First-principles data

Compound; Space group; Case; Method; Remark; Result
cyclo[CH(SiI)CHCHCHCH]* on Si-terminated hexagonal MoSi2(10-11); -; -; rev-vdW-DF2; -; maximum C–C bond distance in the adsorbate 1.56 Å
CC(O)O adsorbate on Rh(211); -; -; RPBE//rev-vdW-DF2; the same calculation in rev-vdW-DF2 missed its lab check; formation energy w.r.t. CH4(g) + H2O(g) + H2(g) 3.76 eV
TiSi2; Fddd; Mg on Ti's site; RPBE on r²SCAN geometries; not checked against measurements; solution energy of Mg relative to bulk Mg and bulk Ti 2.88 eV
an isolated pair of neutral Re atoms; -; lowest electronic state found, relative to the separate atoms; scalar-relativistic LDA; not checked against measurements; "interaction energy ΔE_int at 0.45 Å 7400.7 eV; interaction energy ΔE_int at 0.5 Å 5200.8 eV; interaction energy ΔE_int at 0.6 Å 2619.5 eV; interaction energy ΔE_int at 0.7 Å 1416.7 eV; interaction energy ΔE_int at 0.8 Å 800.0 eV; interaction energy ΔE_int at 0.9 Å 462.7 eV"
scission of surface-bound Mo(CH2CHCHCH2)3 into surface-bound Mo(CH2CHCHCH2)2 and CH2CHCHCH2 on Mo(110); -; -; r²SCAN+rVV10//rev-vdW-DF2; "the same calculation in rev-vdW-DF2 missed its lab check; the barrier may be far too high, as the path may not begin at the reactant's lowest pose; no saddle, as the path falls straight to the products"; "activation energy along the proposed path, from the adsorbed reactant 0.96 eV; E_max of the proposed path vs. gas-phase reactant -5.97 eV"
non-crystalline In–Ga–Zn oxide with [In]:[Ga]:[Zn] = 2:1:1; -; "nearest metal to an H on metal at an O vacancy holding one H (charge -1; with two electrons trapped on metals)"; LAK ΔSCF on r²SCAN geometries; "not checked against measurements; a learned potential made the glass; without the cell's charged background, about 0.2 eV higher per unit of positive charge; most sites may ionize in a larger cell; some sites aren't minima in HSE06; some sites include a lasting rearrangement of the glass; most sites are probably less stable than at charge +1"; "average Ga 2p binding energy shift for 6 sites occupied by Ga, with respect to the Ga average in the defect-free film 0.02 eV; Ga 2p BE shift vs. the defect-free film's Ga mean (lowest of 6 Ga sites) -0.45 eV; Ga 2p chemical shift with respect to the average Ga 2p binding energy in the defect-free film, highest of 6 sites where that atom is gallium 0.28 eV"
polar orthorhombic (Pca21) HfO2 with Sn on 3.12% of the cation sites; -; zero stress, single Hf31SnO64 SQS, homogeneous polarization switching via Pbcm, O ions crossing the cation planes; r²SCAN+rVV10; "this method missed its lab check; real films switch at far lower fields"; "Ec,int from the path's maximum slope, forward direction 17.3 MV/cm; intrinsic coercive field for backward switching, from the steepest slope of the energy path 17.2 MV/cm"
amorphous In-Ga-Zn oxide (In:Ga:Zn = 5:1:3); -; "Zn atom (bonded to 4 O; to 5 O without the defect; 3.89 Å from the defect) at an O vacancy holding two H (charge +2; as one H on metal and a hydroxyl; the missing O was bonded to 2 In and 1 Zn; nearest metals In at 2.0 Å, In at 2.1 Å, Zn at 2.3 Å, In at 3.2 Å and Zn at 3.3 Å)"; LAK on r²SCAN geometries; "such values missed their lab check; a learned potential made the glass; the sign means little, as η is near 1"; ⁶⁷Zn quadrupole coupling C_Q (eQV_zz/h) 20.5 MHz
bare Cu(111); -; ordered monolayer of the thiol C4H10S (R-SH → RS* + ½ H2, R = butyl), 4.55 molecules per nm², 1 per cell; rev-vdW-DF2; "this kind of calculation missed its lab check; without the metal adatoms that real thiolates bind; such changes were mostly too negative"; Φ_coated − Φ_uncoated -1.19 eV
adsorbed Zr atom (Zr_ad) on free-standing monolayer 1T-ZrSe2; -; -; rev-vdW-DF2; "depends on the cell's size; not checked against measurements"; binding energy of the free neutral atom to the sheet (positive if bound) 5.88 eV
the aqueous cleavage of the Si-N bond of SiF3-NHSiH3 (a cluster model of silicon nitride) by OH⁻; -; 3 further explicit waters, etchant at 1 mol/L, associative path; r²SCAN-D4/SMD//B3LYP-D4; this method missed its lab check; "G(TS4) − G(separated reactants) for Si-N cleavage at 25 °C -42.5 kJ/mol; Gibbs energy ΔG of the post-reactive complex relative to the reactants at infinite separation (25 °C) -93.3 kJ/mol"
freestanding AlN thin film with (10-10) orientation and 2 cation layers derived from the wurtzite structure (P63mc); -; uncovered surfaces; r²SCAN+rVV10; "the same calculation in HSE06 missed its lab check; it may have no barrier to the lower form; only metastable; the k-mesh can miss a band edge"; depth of the bulk valence band maximum below the average of the two surface vacuum levels 6.22 eV
non-crystalline In–Ga–Zn oxide with [In]:[Ga]:[Zn] = 3:1:2; -; "O atom (bonded to 4 In; 2.82 Å from the defect) at interstitial H (charge +1; as a hydroxyl; nearest metals Ga at 2.4 Å, In at 2.6 Å, In at 2.6 Å, Zn at 2.7 Å and In at 2.8 Å)"; r2SCAN meta-GGA; "such values missed their lab check; a learned potential made the glass"; "¹⁷O C_Q 2.80 MHz; quadrupolar asymmetry 0.54"
indium zinc oxide (amorphous, 5 In per 1 Zn); -; "In atom (bonded to 5 O; 3.29 Å from the defect) at an O vacancy (charge 0; the missing O was bonded to 3 In and 1 Zn; nearest metals In at 1.8 Å, Zn at 2.4 Å, In at 2.6 Å, In at 2.7 Å and In at 3.0 Å)"; r2SCAN meta-GGA; "not checked against measurements; a learned potential made the glass; it may ionize in a larger cell; with the core hole its sign may differ"; "initial-state indium 1s core-electron binding energy minus its mean value in the film without defects 0.28 eV; In 1s binding energy shift in the initial-state approximation, relative to the same atom without the defect 0.02 eV"
the Σ11 (441)/(-2-25)[1-10] asymmetric tilt grain boundary in fcc Al; -; -; r2SCAN meta-GGA; a lower structure may exist; smallest distance between two Al atoms 2.59 Å
diamond cubic Si; Fd-3m; Ga on Si's site next to N on Si's site, charge 0, C3v symmetry; RPBE at r²SCAN's lattice; -; mean N–Si distance over 3 neighbors of the defect N atom in a 64-site cell with one k-point 1.913 Å
reaction [Cu(H2O)4]⁺ + CH4N2O ⇌ [Cu(CH4N2O)(H2O)2]⁺ + 2 H2O in water; -; ligand, in any protonation state: urea; PBE0-D3(BJ)/SMD//B3LYP-D4 with no outer waters; "the same calculation in ωB97M-V/SMD missed its lab check; the method's mean absolute error on like measurements is 8.8 log units"; log10 of the association constant at 25 °C 1.9
InMe3 on the adsorbate-free Ta(110) surface; -; non-dissociative adsorption, θ = 0.81 nm⁻²; r²SCAN+rVV10; at best metastable, as a reacted form is lower in r2SCAN+rVV10; "surface deformation energy 0.75 eV; adsorbate deformation energy 2.96 eV; adsorbate-slab interaction energy, excluding deformation energies -6.26 eV; nonlocal dispersion component of E_ads -0.53 eV"
P21/c-phase ZrO2 with an uncompensated oxygen-vacancy concentration of 1.56% of oxygen sites; -; unstrained Zr32O63 supercell; r²SCAN+rVV10; -; "density ρ 5.831 g/cm³; effective polar phonon frequency ω_eff 352 cm⁻¹"
amorphous phase of InGaZnO4 (270 K/ps quench); -; O atom (bonded to 1 In, 1 Ga and 2 Zn at 1.90 to 2.18 Å), quenched structure 4, no defects; r²SCAN with semicore states; "such values missed their lab check; a learned potential made the glass"; ¹⁷O C_Q -3.42 MHz
dissociative electron attachment to gas-phase AlCl2(AsH3) yielding AlCl(AsH3)⁻ + Cl; -; -; CCSD(T)//ωB97X-D3(BJ); not checked against measurements; 0 K thermochemical threshold energy 3.08 eV
OH-terminated amorphous HfO2 (6.7 OH nm⁻²); -; "HfCl4 adsorbed on a full inhibitor layer of trimethoxy(propyl)silane (bound by Si(nPr)(OMe)3 + H* → SiC5H13O2* + CH4O; 2.5 per nm²), cell footprint 1.19 nm², gas pressure set to 10 Pa"; transition-state theory on r²SCAN+rVV10; "not checked against measurements; it binds more strongly between the inhibitors; one patch of a glass that a learned potential made; rates may be too high at low temperature; with estimated vibrations"; log₁₀ of the equilibrium fractional surface coverage of the undissociated molecule at 250 °C, reactions excluded -3.7
NH2N* dissociation to NHN* + H* at the (10-11) surface of ruthenium; -; -; RPBE//rev-vdW-DF2; -; intrinsic activation energy of the surface step, from the adsorbed reactant 0.89 eV
silicon nitride wet-etch step in which two HF molecules cleave the Si-N bond of the model cluster Si(NHSiH3)3-NH2 in water; -; 3 extra explicit H2O, [preassociated etchant] = 1 M, associative mechanism; LC-ωPBE-D3(BJ)/SMD//B3LYP-D4; this method missed its lab check; "Gibbs free energy of association of the separated reactants into the reactant complex at 25 °C -13.8 kJ/mol; first transition-state free energy referenced to the reactants at infinite separation (silicon–fluorine bond formation, 25 °C) 18.5 kJ/mol; relative Gibbs energy of the intermediate adduct (25 °C, separated reactants taken as zero) -32.3 kJ/mol; ΔG of TS2 vs. separated reactants (Si–N cleavage, 25 °C) -10.4 kJ/mol; Gibbs energy ΔG of the post-reactive complex relative to the reactants at infinite separation (25 °C) -84.3 kJ/mol"
H interstitial in amorphous In-Ga-Zn-O (In:Ga:Zn = 1:1:2); -; -; HSE06 (relaxed in HSE06); "a learned potential made the glass; the activation energy is too high, to judge by measurements"; standard deviation among samples of the long-range migration barrier measured from the deepest site, charge +1 0.16 eV
methylated a-SiO2 slab modeling SiOCH, bearing 2.8 Si-CH3 groups and 1.4 OH groups per nm²; -; "reaction nPrCOOH → C4H7O2* + H* (by O-H scission, opening one of the surface's Si-O bonds; nPrCOOH = butanoic acid), 1.45 nm² periodic slab model"; optB88-vdW//r²SCAN+rVV10; "r2SCAN+rVV10 missed its lab check on barriers; one patch of a glass that a learned potential made; the slab may have a lower form"; "barrier height measured from the adsorbed state 1.78 eV; TS energy relative to separated reactants 0.65 eV"
O vacancy near the interface of a-Al2O3 on In2O3(001) in the bixbyite (Ia-3) structure; -; 1.9 Å into the amorphous Al2O3 from interface 1, total charge 0, reaction: the O vacancy + H2 → 2 H on its cations; r2SCAN meta-GGA; "one path at one site in one model; not checked against measurements"; energy change from the isolated neutral site and gaseous H2 to the final state -0.23 eV
clean W(110); -; "reaction [S]* + Hf(NEtMe)4 → NEtMe* + [S]Hf(NEtMe)3* (Hf(NEtMe)4 = tetrakis(ethylmethylamido)hafnium) at a full inhibitor layer of butanethiol (bound by BuSH → C4H9* + S* + ½ H2; 2.7 per nm²), cell footprint 1.48 nm², gas pressure set to 10 Pa"; transition-state theory on r²SCAN+rVV10; "not checked against measurements; an unconfirmed saddle; with estimated vibrations"; "log10 of the attempt frequency for reaction from the adsorbed state in s⁻¹ at 250 °C 9.4; log10(k/s⁻¹) from the adsorbed state at 250 °C -6.2"
SiC; P63mc, No. 186; B on C's site at the Si core of the Frank partial of vacancy type, 4H polytype, b = 1/4[0001], line direction ⟨11-20⟩, fault plane (0001), lowest-energy core found, one defect every 12.3 Å along the line; dielectric-dependent r²SCAN hybrid on r²SCAN geometries; the same calculation in r2SCAN missed its lab check in Si; binding energy to the dislocation in charge state -1 (positive = attractive) 1.21 eV
wurtzite ZnO; -; point defect Mg_Zn, 0 charge state, C_3v configuration; HSE06 at r²SCAN's lattice; -; ⟨d(Mg–O)⟩ over 4 O neighbors of the defect Mg 1.957 Å
gas-phase reaction BiH2(CF3) → BiH2 + CF3; -; -; PBE0-D3(BJ); -; "Bi-L bond length in the reactant (L = leaving ligand, bound through C) 2.310 Å; total Wiberg-Mayer bond order to the dissociating ligand 0.85; relaxed force constant of the bond that breaks 168 N/m; Bader charge of the leaving ligand in the reactant -0.41 e; electronic dissociation energy to frozen fragments 226 kJ/mol"
As-substituted 2H-WS2 (P63/mmc, 6.25% of the S sublattice, 2.3×10²¹ dopants/cm³); -; bulk layered structure, periodically repeated neutral impurities, r2SCAN+rVV10 lattice of the pure host, spin-orbit coupling not included; TASK on r²SCAN+rVV10 geometries; not checked against measurements; εv − εF for the undoped host with a jellium background at matched hole concentration 0.757 eV